[HSE06] Ni on Te's site in free-standing monolayer 2H-MoTe2 (remark: the defect holds the carrier little better than the perfect sheet does; such values missed their lab check): (1−/2−) CTL above the VBM = 1.92 eV, (1−/2−) CTL below the CBM = -0.35 eV, CTL (-1/-2) w.r.t. vacuum = -3.30 eV